With HSE06 on r2SCAN geometries, we obtain for an O atom (bonded to 2 In, 1 Ga and 1 Zn; 3.13 Å from the defect) at an O vacancy (charge 0; the missing O was bonded to 1 In and 2 Ga; nearest metals Ga at 1.4 Å, Ga at 1.7 Å, In at 2.3 Å, Ga at 3.5 Å and Zn at 3.6 Å) in amorphous In-Ga-Zn oxide (In:Ga:Zn = 2:3:1) (remark: such values missed their lab check; a learned potential made the glass) a ¹⁷O NMR quadrupolar coupling parameter C_Q of 2.89 MHz.

Calculations on monoclinic P21/c ZrO2 with 6.25% cation-site La doping and 1.56% of O sites vacant for charge compensation (clamped to the polar phase's (111) plane at -3% biaxial strain, in its own lowest orientation, one quasi-random Zr30La2O63 cell) with HSE06 on r2SCAN+rVV10 geometries (remark: not checked against measurements) yield a calculated bandgap energy (counting any defect levels) of 4.89 eV.

Calculations on the gas-phase ion-pair formation e⁻ + Zr(NH2)2(NMe2)2 → Zr(NH2)(NMe2)2⁺ + NH2⁻ + e⁻ with r2SCAN-D4//ωB97X-D3(BJ) (remark: not checked against measurements) yield a thermochemical threshold Eth(0 K) of 8.85 eV.

With r2SCAN-D4/SMD//B3LYP-D4, we obtain for Si nitride Si-N bond cleavage by H2PO4⁻ (Si(OH)3-NH2 cluster, aqueous phase) (3 further explicit waters, etchant at 1 mol/L, associative path) (remark: this method missed its lab check) a ΔG of the reactant complex vs. separated reactants (25 °C) of -4.5 kJ mol⁻¹, a ΔG_TS1 relative to the sum of the isolated reactants (Si–O bond making, T = 25 °C) of 8.1 kJ mol⁻¹, a Gibbs free energy change for forming the intermediate adduct from the separated reactants at 25 °C of -41.9 kJ mol⁻¹, a Gibbs energy of the Si–N cleavage transition state (TS2) at 25 °C measured from the reactants at infinite separation of -14.0 kJ mol⁻¹ and a product-complex free energy at 25 °C, referenced to the free reactants of -65.9 kJ mol⁻¹.

With CCSD(T)//ωB97X-D3(BJ), we obtain for the gas-phase dissociative electron attachment e⁻ + SiCl2(NMe3) → SiCl(NMe3)⁻ (as loosely held pieces) + Cl (remark: not checked against measurements) a thermochemical threshold Eth(0 K) of 4.19 eV.

With ωB97M-V//ωB97X-D3(BJ), we obtain for CO⁺ formation by elimination of neutral MnH(CO)4 from gas-phase MnH(CO)5⁺ (remark: not checked against measurements; far from the other functionals; the double hybrid and the other functionals disagree) a D(0 K) of 7.77 eV.

With DFT (r2SCAN), we obtain for F at the (11-22)[1-100] symmetric tilt grain boundary in hcp Ru (most stable interstitial site, one solute atom per 0.95 nm²) (remark: this method missed its lab check) a dopant or impurity segregation energy, bulk Ru substitutional site as zero (negative if trapped) of 0.10 eV.

With r2SCAN+rVV10, we obtain for one NH3 molecule in hydrogenated amorphous silicon (a-Si:H) containing 10% hydrogen (H12Si108 supercell) (at one cell's lowest site, centred 2.37 Å from the nearest atom of the undisturbed glass, closest contact N to Si 2.13 Å, at rest) (remark: a learned potential made the glass) a harmonic wavenumber ν̃ of the highest-frequency guest mode in a rigid glass matrix of 3430 cm^-1, a 2nd largest harmonic wavenumber of the guest species with the host immobilized of 3400 cm^-1, a 3rd highest harmonic frequency of the guest (host atoms fixed) of 3280 cm^-1, a rigid-host harmonic frequency ω of guest mode 4 (in descending order of frequency) of 1580 cm^-1, a rigid-host harmonic frequency ω of guest mode 5 (in descending order of frequency) of 1580 cm^-1 and a rigid-host harmonic frequency ω of guest mode 6 (in descending order of frequency) of 1210 cm^-1.

Calculations on one H2 molecule in hydrogenated amorphous silicon carbonitride (a-SiCN:H, 39 at.% H, Si36N22C28H54 cell) (at one cell's bottleneck, in a ring of 12 Si, 5 C and 7 N atoms, centred 1.75 Å from the nearest atom of the undisturbed glass, closest contact H to H 1.87 Å) with r2SCAN+rVV10 (remark: not checked against measurements; the glass is a bond-switching model) yield an activation energy of permeability (peak of the lowest-barrier path across the glass, gas-phase reference) of 0.65 eV, a diffusion energy barrier ΔE_diff (top of the easiest pathway through the glass, with the lowest-energy site as zero) of 0.77 eV and a ΔZPE (permeation barrier) of 0.11 eV.

Calculations on V_O + Cl near the interface of a-HfO2 on a-InGaZn4O7 (0.6 Å into the amorphous InGaZn4O7 from interface 1) with DFT (r2SCAN) (remark: one site in one model; a nearby site is lower; a lower state of another sort isn't counted; includes a wider rearrangement of the stack; a lower structure may be missing; not checked against measurements) yield an E_bind of Cl (isolated-atom reference, positive = stable against loss of the atom), EF at the amorphous InGaZn4O7 VBM of 1.75 eV, an energy gain on capture of a free Cl atom (positive if bound), Fermi level at the centre of the a-InGaZn4O7 gap of 2.41 eV and a Cl binding energy with EF at the conduction band edge of a-InGaZn4O7 (free-atom reference, positive = bound) of 3.07 eV.

With DFT (r2SCAN), we obtain for a substitutional W impurity at the In site (WIn) in ZnGaInO4 (P2/m, No. 10) (Ga and Zn ordered in rows, charge +3, on the In site with 6 O at 2.15 to 2.21 Å) (remark: such values missed their lab check) an O 1s ΔBE (initial state, defective minus perfect crystal, 2-atom average at 3.4 Å from the defect center) of 0.85 eV.

With r2SCAN + Boltzmann transport with a constant mean free path, we obtain for Ru3ScC (Pm-3m, No. 221) (r2SCAN structure) (remark: this method missed its lab check) an apparent charge-carrier density from the modulus of the mean Hall constant at 295 K of 3.01 ×10²² cm⁻³ and a μH(295 K) per nm of mean free path of 1.59 cm2/V·s.

Calculations on the reaction Ir(C2H4)2(acac)(g) + 3 NH3(g) → Ir(s) + 2 C2H4(g) + 3 HCN(g) + 2 CO(g) + 13/2 H2(g) (acac: acetylacetonate) with r2SCAN+rVV10//rev-vdW-DF2 (remark: this method missed its lab check, putting depositions too far uphill) yield a reaction energy from total electronic energies of 10.50 eV, a ΔrG at 200 °C, pi = 1 bar for every gas of 2.42 eV, a ΔrG at 300 °C, pi = 1 bar for every gas of 1.09 eV and a ΔrG at 400 °C, pi = 1 bar for every gas of -0.25 eV.

With B2GP-PLYP-D3(BJ)//ωB97X-D3(BJ), we obtain for the gas-phase dissociative electron attachment e⁻ + Co(MeCp)(CO) → Co(CO) + MeCp⁻ (remark: not checked against measurements; spin-contaminated) a thermochemical threshold Eth(0 K) of 2.34 eV.

With CCSD(T)//ωB97X-D3(BJ), we obtain for the bimolecular gas-phase abstraction step SiH3 + SiCl4 → SiH3Cl + SiCl3 a H(products) − H(reactants) at 298 K of 5.0 kJ mol⁻¹.

Calculations on the dissociation of adsorbed SiFN(CH3)2 into adsorbed N(CH3)2 and SiF on the Si-terminated TaSi2(10-12) surface with r2SCAN+rVV10//rev-vdW-DF2 (remark: not checked against measurements) yield a reaction energy E_rxn, non-interacting separate adsorbates of -0.22 eV.

With DFT (PBEsol), we obtain for O interstitial in a TiN(001)/monoclinic HfO2(010)/TiN(001) stack (2.1 Å from the electrode's outer plane at interface 1, 9.4×10¹³ per cm²) (remark: one site in one model; the defect moves or rebonds away from this site; includes another atom's leaving its site; includes a wider rearrangement of the stack; only its sign was checked against measurements) a ΔΦB,n (> 0 when the effective work function increases) of 0.53 eV.

Calculations on the gas-phase reaction SnH3(OEt) → SnH2 + EtOH with PBE0-D3(BJ) (remark: not checked against measurements) yield a molar enthalpy of reaction, Δ_rH_m, at 298 K of 92.9 kJ mol⁻¹ and a reaction entropy ΔSr (298 K, 1 bar) of 150 J/(mol K).

With DFT (r2SCAN), we obtain for an O atom (bonded to 2 In and 1 Zn; 2.14 Å from the defect) at interstitial H (charge +1; as a hydroxyl; nearest metals Ga at 2.5 Å, Zn at 2.6 Å, In at 2.7 Å, In at 2.9 Å and In at 3.1 Å) in amorphous In-Ga-Zn oxide (In:Ga:Zn = 3:1:1) (remark: such values missed their lab check; a learned potential made the glass) a ¹⁷O NMR quadrupolar coupling parameter C_Q of 3.08 MHz and an electric field gradient asymmetry parameter of 0.44.

Calculations on a RhAl(110)/FE-Hf0.5Zr0.5O2(001) (Pca2_1)/RhAl(110) junction at zero bias (short circuit) (8 cation planes thick, ordered alloy, CsCl-type RhAl strained to fit the film, abrupt single-domain model, polarization counted from cubic fluorite, at the interface that the polarization points away from) with r2SCAN+rVV10 (remark: not checked against measurements) yield an areal density of contacts between zirconium in the film and rhodium in the electrode of 5.0 per nm², a shortest distance from a film zirconium atom to an electrode rhodium atom of 2.67 Å, a mean interfacial bond length between film Zr and electrode Rh of 3.23 Å, an areal density of contacts between hafnium in the film and rhodium in the electrode of 3.8 per nm², a shortest distance from a film hafnium atom to an electrode rhodium atom of 2.71 Å and a mean interfacial bond length between film Hf and electrode Rh of 3.08 Å.

Calculations on the gas-phase reaction Cu(hfac)(C2H4) → Cu(hfac) + C2H4 (hfac: hexafluoroacetylacetonato) with a collision-limit estimate on CCSD(T)//PBE0-D3(BJ) (remark: not checked against measurements) yield an upper-bound log10 k(p→∞) at 200 °C, with k in s⁻¹ of -0.2, an upper-bound log10 k(p→∞) at 300 °C, with k in s⁻¹ of 3.1 and an upper-bound log10 k(p→∞) at 400 °C, with k in s⁻¹ of 5.3.

With r2SCAN+rVV10, we obtain for 3-atom Co cluster on the clean buckled-dimer Si(100)-p(2×2) surface (lowest form found, unreacted with the surface) (remark: this method missed its lab check; an atom lies within the surface; rests on an intact structure that is metastable against reacting with the surface) an energy per atom to break the cluster up completely into isolated adatoms on the surface of 0.05 eV, a single-atom removal energy, referenced to an isolated adatom on the surface of 0.16 eV and a binding energy per atom relative to free atoms (positive = bound) of 3.90 eV.

Calculations on the ligand transfer F* + Si(CH3)4 → CH3* + SiF(CH3)3, which hands CH3 to a top Zr atom (originally bonded to 6 F) on ZrF4(100) in the β phase (1.54 nm² cell) with ωB97M-V//r2SCAN+rVV10 (remark: not checked against measurements) yield an adsorption energy of the unreacted molecule (negative = exothermic) of -0.53 eV, a reaction energy ΔE = E(separated products) − E(separated reactants) of 0.72 eV, a ΔE from separated reactants to adsorbed products, prior to desorption of -0.31 eV and a reaction energy of the product desorption step of 1.02 eV.

With PW6B95-D3(BJ)//ωB97X-D3(BJ), we obtain for the product complex of the gas-phase abstraction MoO2F2 + H → MoO2F + HF (doublet) (remark: not checked against measurements) a relative enthalpy at 298 K (vs. separated reactants) of -62.8 kJ mol⁻¹.